First-principles data

formula & space group & case & method & remark & result \\
\hline
K2LiNiF6 & Fm-3m & Rb substituting for K, 1 in 6 & DFT-PBEsol & - & density of states within about 0.4 eV of the Fermi energy 0.273 states/eV per atom; near-E_F spin polarization 90.18 %; total magnetic moment per cell 3 μB; maximum local spin moment 0.816 μB \\
LaSc5Al4 & P4/mmm & Sr substituting for La, 1 in 4 & DFT (r2SCAN) & - & density of states within about 0.4 eV of the Fermi energy 0.639 states/eV per atom \\
KHfTe2 & R3m & - & DFT (r2SCAN) & - & density of states within about 0.4 eV of the Fermi energy 0.466 states/eV per atom \\
Pd₃PtMg₂ & Cmmm & - & SCAN & - & density of states within about 0.4 eV of the Fermi energy 0.487 states/eV per atom \\
In₉LaCa₂ & P4/mmm & Zn_In (site 4 of 4), 1 in 18 & hybrid DFT (HSE06) & - & density of states within about 0.4 eV of the Fermi energy 0.409 states/eV per atom \\
L12 Fe3Ga & Pm-3m & Bi substituting for Ga, 1 in 8 & DFT-PBEsol & - & density of states within about 0.4 eV of the Fermi energy 0.641 states/eV per atom; near-E_F spin polarization -37.08 %; total magnetic moment per cell 54.61 μB; maximum local spin moment 2.353 μB \\
Al₅NiHf & P4/mmm & neutral Hᵢ, 28-atom cell & hybrid DFT (HSE06) & - & density of states within about 0.4 eV of the Fermi energy 0.261 states/eV per atom \\
Ga₃B₅N₄As₄ & Cm & neutral As_Ga (next to 1 N), 32-atom cell & HSE12s & doubtful & density of states within about 0.4 eV of the Fermi energy 0.063 states/eV per atom \\
D019 SnTi₃ & - & Cd_Sn, 1 in 6 & DFT-PBEsol & - & density of states within about 0.4 eV of the Fermi energy 1.196 states/eV per atom \\
Ti5CrC2N4 & P1 & neutral C vacancy (next to 2 Cr and 4 Ti), 24-atom cell & DFT-PBEsol & doubtful & density of states within about 0.4 eV of the Fermi energy 0.425 states/eV per atom; near-E_F spin polarization 0.98 %; total magnetic moment per cell 0.257 μB; maximum local spin moment 1.277 μB \\
CdI2-type zirconium ditelluride & - & - & r2SCAN+D3(BJ) & - & density of states within about 0.4 eV of the Fermi energy 0.235 states/eV per atom \\
Ca4Pd2Au & R-3m & neutral Au-on-Pd antisite, 28-atom cell & hybrid DFT (HSE06) & - & density of states within about 0.4 eV of the Fermi energy 0.418 states/eV per atom \\